We ran HSE06 on r2SCAN geometries on an O atom (bonded to 1 Ga and 2 Zn; to 1 Ga and 3 Zn without the defect; 3.91 Å from the defect) at interstitial H (charge +1; as a hydroxyl; nearest metals Ga at 2.4 Å, In at 2.6 Å, In at 2.6 Å, Zn at 2.7 Å and Zn at 2.9 Å) in amorphous indium gallium zinc oxide with an atomic ratio of In:Ga:Zn = 1:3:6 (remark: such values missed their lab check; a learned potential made the glass) and found that its electric quadrupole coupling constant C_Q of the O-17 nucleus is 5.15 MHz.
We ran HSE06 on r2SCAN geometries on an O atom (bonded to 2 In and 1 Zn; 3.95 Å from the defect) at an O vacancy holding two H (charge +2; as one H on metal and a hydroxyl; the missing O was bonded to 2 In and 1 Zn; nearest metals In at 2.1 Å, In at 2.1 Å, Zn at 2.6 Å, Zn at 3.6 Å and Zn at 3.6 Å) in low-density amorphous InGaZnO4 (5.53 g/cm³) (remark: such values missed their lab check; a learned potential made the glass) and found that its electric quadrupole coupling constant C_Q of the O-17 nucleus is 5.30 MHz.
We ran DFT-r2SCAN on an O atom (of a hydroxyl; neighbours In at 2.12 Å (which has 5 O), In at 2.17 Å (5 O); H at 0.981 Å; 0.98 Å from the defect) at interstitial H (charge -1; as a hydroxyl; nearest metals In at 2.5 Å, In at 2.6 Å, In at 2.8 Å, Zn at 2.8 Å and Ga at 3.0 Å) in amorphous indium gallium zinc oxide with an atomic ratio of In:Ga:Zn = 1:1:2 (remark: such values missed their lab check; a learned potential made the glass; metals trap two of the electrons, and in HSE06 such forms are almost never as stable as charge +1; includes a lasting rearrangement of the glass) and found that its electric quadrupole coupling constant C_Q of the O-17 nucleus is 6.12 MHz and its asymmetry parameter of the nuclear quadrupole interaction is 0.69.
When an O atom (bonded to 1 In and 3 Ga; 2.99 Å from the defect) at interstitial H (charge +1; as a hydroxyl; nearest metals Ga at 2.4 Å, In at 2.6 Å, In at 2.6 Å, In at 2.9 Å and In at 3.2 Å) in amorphous ternary oxide containing indium and gallium in a mole ratio of 1 to 1 is calculated with HSE06 on r2SCAN geometries (remark: such values missed their lab check; a learned potential made the glass), the electric quadrupole coupling constant C_Q of the O-17 nucleus is -2.24 MHz.
We ran HSE06 on r2SCAN geometries on an O atom (bonded to 2 In, 1 Ga and 1 Zn at 1.96 to 2.19 Å) in amorphous indium gallium zinc oxide with an atomic ratio of In:Ga:Zn = 2:1:1 (pristine, quenched model 2) (remark: such values missed their lab check; a learned potential made the glass) and found that its electric quadrupole coupling constant C_Q of the O-17 nucleus is -2.08 MHz.
We ran DFT-r2SCAN on an O atom (bonded to 3 Ga at 1.86 to 1.94 Å) (the highest in coupling of 3 such) in amorphous Ga2O3 (defect-free, quenched sample 2) (remark: such values missed their lab check; a learned potential made the glass) and found that its electric quadrupole coupling constant C_Q of the O-17 nucleus is 5.76 MHz and its asymmetry parameter of the nuclear quadrupole interaction is 0.32.
We ran LAK on r2SCAN geometries on an O atom (bonded to 2 Ga and 1 Zn; to 1 In and 2 Ga without the defect; 3.18 Å from the defect) at an O vacancy holding one H (charge -1; as H on metal; the missing O was bonded to 2 In and 2 Zn; nearest metals In at 2.2 Å, In at 2.2 Å, Zn at 2.5 Å, Zn at 2.9 Å and Zn at 3.0 Å) in amorphous indium gallium zinc oxide with an atomic ratio of In:Ga:Zn = 2:1:2 (remark: such values missed their lab check; a learned potential made the glass; it may ionize in a larger cell; metals trap two of the electrons, and in HSE06 such forms are almost never as stable as charge +1; includes a lasting rearrangement of the glass) and found that its electric quadrupole coupling constant C_Q of the O-17 nucleus is 4.05 MHz.
When an O atom (bonded to 1 In, 1 Ga and 1 Zn; 2.87 Å from the defect) at an O vacancy holding one H (charge +1; as H on metal; the missing O was bonded to 2 In, 1 Ga and 1 Zn; nearest metals In at 2.1 Å, In at 2.2 Å, Ga at 2.2 Å, Zn at 2.6 Å and Zn at 3.6 Å) in amorphous indium gallium zinc oxide with an atomic ratio of In:Ga:Zn = 1:3:2 is calculated with LAK on r2SCAN geometries (remark: such values missed their lab check; a learned potential made the glass), the electric quadrupole coupling constant C_Q of the O-17 nucleus is 4.16 MHz.